PBEsol ΔSCF on r²SCAN geometries gives the $\mathrm{O_{i}}$ defect in w-aluminium nitride (charge -2, atom: Al with 1 O at 1.79 Å and 4 N at 1.96 to 2.01 Å, 1.8 Å from the defect) (remark: such values missed their lab check, which had only other elements) a change in aluminum 2p binding energy from its perfect-crystal value of -1.23 eV.
PBEsol ΔSCF on HSE06 geometries predicts that an Al atom (bonded to 4 O at 1.71 to 1.81 Å; 2.5 Å from the defect's centre; 4.2 Å into the amorphous Al2O3 from the interface at the N face (000-1) of Al0.25Ga0.75N) at an O vacancy (charge +1; spin moment 1 μB; 3.2 Å into the amorphous Al2O3 from the interface at the N face (000-1) of Al0.25Ga0.75N) in a stack of Al$_2$O$_3$ film on the Al$_{0.25}$Ga$_{0.75}$N(0001) substrate (remark: atoms' shifts narrowly missed their lab check; one small model of the interface; the glass has partly ordered; the mean of any spin-split line; the frozen core made Al's shifts 12% off in test molecules) has a change in the same atom's Al 2p binding energy on introducing the defect of 0.14 eV.
HSE06 ΔSCF gives an Al atom (bonded to 3 O at 1.77 to 2.01 Å; 1.6 Å from the defect's centre; 3.7 Å into the amorphous Al2O3 from the interface) at an O vacancy (charge 0; 5.1 Å into the amorphous Al2O3 from the interface) in a stack of amorphous Al$_2$O$_3$ on an amorphous InGaZnO$_4$ substrate (remark: atoms' shifts narrowly missed their lab check; one small model of the interface; the frozen core made Al's shifts 12% off in test molecules) an Al 2p BE shift (reference: mean peak position inside the amorphous Al$_2$O$_3$, defect absent) of -0.83 eV.
HSE06 ΔSCF gives an Al atom (bonded to 3 O at 1.79 to 1.88 Å and 1 Al at 2.60 Å; 1.5 Å from the defect's centre; 4.3 Å into the amorphous Al2O3 from the interface) at an O vacancy (charge -2; 4.4 Å into the amorphous Al2O3 from the interface) in a stack of amorphous Al$_2$O$_3$ on an amorphous SiO$_2$ substrate (remark: atoms' shifts narrowly missed their lab check; one small model of the interface; includes a wider rearrangement of the stack; the frozen core made Al's shifts 12% off in test molecules) a change in the same atom's Al 2p binding energy on introducing the defect of -1.37 eV.